First-principles data

Within RPBE//rev-vdW-DF2, the dissociation of adsorbed CH₃CH(CH₃)OH into adsorbed CH₃CH(CH₂)OH and H on PF₃-precovered Rh(111) (3.0 PF₃ per nm²) (1.01 nm² of surface per periodic cell) (remark: any barrier to entering the layer is left out) is found to have a transition-state energy referenced to the vapour-phase reactant of 1.25 eV.